Calculated properties

VMg2O3 in No. 71, neutral vacancy on the vanadium sublattice (v_V), 48 atoms per supercell, pure elements as reference | r2SCAN+rVV10 | E_form 1.00 eV
Nb6RhNi in Pm-3, neutral Nb-on-Ni antisite, 32-atom cell, from the pure elements | PET-OMat-S (machine-learned potential) | E_form 0.53 eV
MoTa2N3 in No. 187, neutral vacancy on the Mo sublattice (V_Mo), 24 atoms per supercell, pure elements as reference | DFT-LDA (remark: doubtful: it includes the strain energy of another functional's geometry) | E_form 1.49 eV
Pt5YAs in No. 123, neutral Pt-on-As antisite (Pt_As), 28 atoms per supercell, pure elements as reference | r²SCAN | E_form 1.76 eV
Zn4Cd2S5Se in No. 8, neutral interstitial Se (Se_i), 36 atoms per supercell, pure elements as reference | DFT-LDA (remark: doubtful: it includes the strain energy of another functional's geometry) | E_form 1.26 eV
PbSn2S3 in P-1, neutral Sn vacancy (site 1 of 2), 36-atom cell, from the pure elements | r²SCAN | E_form 2.14 eV
ZnIr7 in No. 225, neutral interstitial C (C_i), 32-atom supercell, Ir-rich conditions | GGA-PBEsol (remark: doubtful) | E_form 1.42 eV
PtFe4Hf in No. 216, neutral vacancy on the Pt sublattice (V_Pt), 24 atoms per supercell, pure elements as reference | MS-B86bl (remark: doubtful: it includes the strain energy of another functional's geometry) | E_form 4.27 eV
Hf3ScN4 in No. 221, neutral vacancy on the Hf sublattice (V_Hf), 32 atoms per supercell, pure elements as reference | SCAN+rVV10 (remark: doubtful: it includes the strain energy of another functional's geometry) | E_form 2.82 eV
HfNb2B4 in Immm, neutral O interstitial, 35-atom cell, from the pure elements | r2SCAN+D3(BJ)-ATM | E_form 0.01 eV
CdK2Cs2P2 in No. 166, neutral Cs-on-K antisite (Cs_K), 49 atoms per supercell, pure elements as reference | DFT-LDA (remark: doubtful: it includes the strain energy of another functional's geometry) | E_form -0.23 eV
Fe2GdB2 in No. 139, neutral vacancy on the Fe sublattice (V_Fe), 25 atoms per supercell, pure elements as reference | optPBE-vdW (remark: doubtful: it includes the strain energy of another functional's geometry) | E_form 2.34 eV
lead selenide in No. 164, neutral vacancy on the Pb sublattice (V_Pb), 36-atom supercell, Pb-rich conditions | r²SCAN (remark: doubtful) | E_form 1.54 eV
Ti3HfC2Si2 in No. 6, neutral vacancy on the C sublattice (V_C) (next to 1 Hf and 5 Ti), 32 atoms per supercell, pure elements as reference | HSE (remark: doubtful: it includes the strain energy of another functional's geometry) | E_form 2.78 eV
W2Nb in No. 164, neutral W-on-Nb antisite (W_Nb), 36-atom supercell, Nb-rich conditions | r²SCAN | E_form 0.17 eV
HfNbO4 in P-421m, neutral O vacancy (next to 2 Hf and 1 Nb), 24-atom cell, from the pure elements | r2SCAN+D3(BJ) (remark: doubtful: it includes the strain energy of another functional's geometry) | E_form 6.43 eV